Simulation summary

When Ba3CrN3 (P6_3/m) is calculated with first-order quasi-harmonic phonons in HSE06 (with r²SCAN's k-mesh correction), the HSE06 equilibrium volume at 300 K with phonon contributions is 23.90 Å^3/atom and the fraction of the positive contribution to thermal expansion canceled by modes with negative Grüneisen parameters at 300 K (HSE06) is 4 %.

We ran r2SCAN meta-GGA on strontium chlorovanadate (P6_3/m) and found that its r2SCAN Boltzmann-transport lattice thermal conductivity κ_l along the best-conducting direction at 300 K is 1.15 W/m·K.

When HgMg4Se5 (R3m) is calculated with r2SCAN meta-GGA, the mass density is 4.27 g cm⁻³, the decomposition energy (negative if stable) is 12 meV per atom and the E_coh is 3.21 eV atom⁻¹.

We ran r2SCAN meta-GGA on the (321) face of GeTiV6 (Pm-3) and found that its E_surf is 2.53 J/m^2.

When cadmium telluromolybdate (P-42_1m) is calculated with r2SCAN meta-GGA (remark: without LO-TO splitting), the highest Γ-point phonon frequency is 973 cm-1.

When O12Sr4Ti3Zr (I4mm) is calculated with MPB, on r²SCAN with the gap of HSE06, the shortest wavelength with anomalous dispersion in a waveguide is 669 nm.

When Sc2Br2Cl (C2/m) is calculated with r2SCAN meta-GGA, the mass density is 3.37 g cm⁻³, the decomposition energy (negative if stable) is 1 meV per atom and the E_coh is 4.16 eV atom⁻¹.

We ran ensemble Monte Carlo (on r²SCAN's valleys corrected by HSE06) on AsRhSb (P2_1/c) and found that its drop in electron drift velocity from its peak to its value at twice the peak field is 14 %, its electron peak velocity v_peak is 0.75 10⁷ cm/s, its field E at which electron v_d reaches 90% of v_max is 14 kV/cm, its Monte Carlo electron mobility along the field is 710 cm² V⁻¹ s⁻¹, its ensemble-averaged electron energy at a field strength of 100 kV/cm is 0.233 eV and its average electron velocity over the first 50 nm at 100 kV/cm is 0.81 10⁷ cm/s.

When B2O4V (P2_1/c) (temperature: 300) is calculated with r²SCAN+U, the Γ_4ph/Γ_total of heat-carrying phonons at 300 K (r2SCAN+U, BTE) is 5.2 % and the phonon mean free path at 50% cumulative lattice thermal conductivity at 300 K (BTE, r2SCAN+U) is 40.0 nm.

When the (112) face of HfRh2Si (Cmcm) is calculated with r2SCAN meta-GGA, the vacuum work function is 4.60 eV.

When the (011) surface of Mg(BrO3)2·H2O (P21/c) is calculated with r2SCAN meta-GGA, the IP is 7.43 eV.

We ran r²SCAN+rVV10 on Cd4NaO5 (Immm) and found that its net magnetization is 0.10 μB per atom.

We ran r2SCAN meta-GGA on GeSiTi2 (P2_1/m) and found that its net magnetization is 0.00 μB per atom.

When HgMgSe2 (P-4m2) is calculated with r²SCAN+rVV10, the ΔE_f is -0.83 eV atom⁻¹.

We ran AMSET (on r²SCAN's bands) on scheelite-type sodium pertechnetate and found that its photodiode electron mobility μ_n is 1.7 cm² V⁻¹ s⁻¹ and its hole drift mobility in the photodiode is 0.9 cm² V⁻¹ s⁻¹.

We ran HSE06 hybrid DFT on stannite-type Cu2SiTe4Zn and found that its theoretical minimum direct band gap is 1.17 eV, its mass density is 5.64 g cm⁻³ and its decomposition energy (negative if stable) is -7 meV per atom. When it is measured, the band gap is 1.47 eV (tetragonal) and the density is 5.77 g/cm³ (stannite, 300 K, X-ray).

We ran anisotropic Eliashberg theory in r²SCAN on Nb2C (P-3m1) and found that its anisotropic Eliashberg Tc with the r2SCAN functional (incl. SOC correction, if any) is 0.0 K.

We ran r²SCAN with independent particles and HSE06's gap, where absorption reaches 1 per μm on La7Nb3O30W4 (P-1) and found that its photon energy at which the absorption coefficient reaches 1 μm⁻¹ is 5.00 eV.

We ran MPB, on r²SCAN with the gap of HSE06 on CdMg2Te3 (Cc) and found that its shortest wavelength with anomalous dispersion in a waveguide is 844 nm.

When zircon-type scandium vanadate (temperature: 300, grain: 20) is calculated with Boltzmann equation in PET-MAD, on a structure that the potential relaxed and DFT didn't, the mean phonon thermal conductivity κ_ph at 300 K from the Peierls-Boltzmann equation with a learned interatomic potential is 4.05 W/m·K, the lattice thermal conductivity along the most conductive direction at 300 K from the Boltzmann transport equation with a machine-learned potential is 4.53 W/m·K, the κ_L along the lowest-κ direction at 300 K (MLIP, BTE) is 3.82 W/m·K, the lattice thermal conductivity anisotropy ratio κ_max/κ_min at 300 K (BTE, machine-learned potential) is 1.19, the MLIP-BTE average κ_lat at 300 K with no isotope scattering is 4.06 W/m·K and the average fractional linewidth Γ/ω at T = 300 K from the phonon BTE with an ML potential is 3.76 %.

When Ca8Ga8O19 (Cm) is calculated with r2SCAN meta-GGA, the mass density is 4.55 g cm⁻³, the decomposition energy (negative if stable) is 48 meV per atom and the E_coh is 5.23 eV atom⁻¹.

When CaO13Si3Y4 (P6_3) is calculated with r2SCAN meta-GGA, the net magnetization is 0.00 μB per atom.

We ran G0W0@r²SCAN on CaGa4Zn (Cmcm) (start: r²SCAN) and found that its G0W0 electron lifetime at 2 eV is 13.6 fs, its G₀W₀ IMFP for 2 eV electrons is 8.4 nm, its τ_h at 2 eV (G₀W₀) is 11.9 fs, its G0W0 hole inelastic mean free path at 2 eV is 8.6 nm and its G₀W₀ IMFP for 5 eV electrons is 1.1 nm.

We ran HSE06 hybrid DFT on triple perovskite barium cobalt tantalate (remark: without scattering by spins) and found that its lattice contribution to the a-axis thermal conductivity at 300 K (HSE06 + BTE) is 5.37 W/m·K, its HSE06-BTE κ_l ∥ b at 300 K is 5.37 W/m·K, its lattice thermal conductivity along the c axis at 300 K (BTE, HSE06) is 4.35 W/m·K, its average isotopically pure lattice thermal conductivity at 300 K (BTE, HSE06) is 5.05 W/m·K and its lattice thermal conductivity along the most conductive direction at 300 K from the Boltzmann transport equation with HSE06 is 5.37 W/m·K.